Hf<sub>0.5</sub>Zr<sub>0.5</sub>O<sub>2</sub> in the polar orthorhombic Pca2_1 structure with Y replacing 3.12% and Gd replacing 3.12% of the cations, charge-balanced by vacancies on 1.56% of the O sites, stress-free, one quasi-random Hf15Zr15YGdO63 cell, lowest unconstrained path found for polarization reversal in 32 formula units
functional: HSE06 on r2SCAN+rVV10 geometries
remark: 4f levels left out
computed E<sub>g</sub> (at the transition state): 5.28 eV

anatase-type TiO<sub>2</sub> with Ge occupying 4 of the Ti sites in 8 formula units, one quasi-random cell, stress-free, space group P2221
functional: HSE06 on r2SCAN+rVV10 geometries
remark: not checked against measurements
computed E<sub>g</sub>: 3.87 eV

a (100) superlattice of anatase TiO2 and ZrO2, 2 and 1 cation planes in turn, stress-free, space group C2/m
functional: HSE06 on r2SCAN+rVV10 geometries
remark: not checked against measurements
computed E<sub>g</sub>: 3.93 eV

polar orthorhombic (Pca21) HfO2 with Lu on 12.5% of the cation sites and Nb on 12.5% of the cation sites, stress-free, one quasi-random Hf24Lu4Nb4O64 cell, uniform polarization reversal through the tetragonal structure
functional: HSE06 on r2SCAN+rVV10 geometries
computed E<sub>g</sub> (at the transition state): 4.72 eV

Si:Hf<sub>0.5</sub>Zr<sub>0.5</sub>O<sub>2</sub> in the antipolar Pbca phase, 3.12 cation% Si, stress-free, one quasi-random Zr16Hf15SiO64 cell
functional: HSE06 on r2SCAN+rVV10 geometries
remark: not checked against measurements
computed E<sub>g</sub> (counting any defect levels): 5.37 eV

defective WZ GaN ([V<sub>cation</sub>] = 2.08% of cation sites, [V_N] = 2.08% of N sites, mutually compensating), stress-free, Ga47N47 cell
functional: HSE06 on r2SCAN+rVV10 geometries
remark: this method missed its lab check
computed E<sub>g</sub> (counting any defect levels): 1.64 eV

polar orthorhombic Hf<sub>0.5</sub>Zr<sub>0.5</sub>O<sub>2</sub> (space group 29) with cation-site La at 6.25% and compensating O vacancies on 1.56% of the O sublattice, (111) film at +2% biaxial strain, one quasi-random Hf15Zr15La2O63 cell
functional: HSE06 on r2SCAN+rVV10 geometries
remark: not checked against measurements
computed E<sub>g</sub> (counting any defect levels): 5.03 eV

monoclinic (P21/c) ZrO2 with Nd on 6.25% of the cation sites and compensating vacancies on 1.56% of the O sites, clamped to the polar phase's (111) plane at 0% biaxial strain, in its own lowest orientation, one quasi-random Zr30Nd2O63 cell
functional: HSE06 on r2SCAN+rVV10 geometries
remark: not checked against measurements; 4f levels left out
computed E<sub>g</sub> (counting any defect levels): 4.82 eV